First-principles data

r²SCAN+rVV10 predicts that Ca2P [I4/mmm, tetragonal] has a permittivity at 633 nm (ε1) of 7.3 and a permittivity at 633 nm (ε2) of 4.7.

r2SCAN predicts that Li2Mg6Au [P-3m1, trigonal] has a permittivity at 633 nm (ε1) of -22 and a permittivity at 633 nm (ε2) of 20.

r2SCAN gives La2MgZn4Si3 [P-4m2, tetragonal] a permittivity at 633 nm (ε1) of 6.2 and a permittivity at 633 nm (ε2) of 21.

r2SCAN gives SrMg2Si2 [P21/m, monoclinic] a permittivity at 633 nm (ε1) of 19 and a permittivity at 633 nm (ε2) of 12.

r2SCAN predicts that Sc3Rh2Sn [P4/mmm, tetragonal] has a permittivity at 633 nm (ε1) of -0.42 and a permittivity at 633 nm (ε2) of 18.

r2SCAN gives Y3ScO [Pm-3m, cubic] a permittivity at 633 nm (ε1) of 0.06 and a permittivity at 633 nm (ε2) of 15.

r2SCAN gives CaAu8Zn4 [I4/mmm, tetragonal] a permittivity at 633 nm (ε1) of -21 and a permittivity at 633 nm (ε2) of 15.

r2SCAN gives Y2ScRh3 [P4/mmm, tetragonal] a permittivity at 633 nm (ε1) of -4.7 and a permittivity at 633 nm (ε2) of 9.8.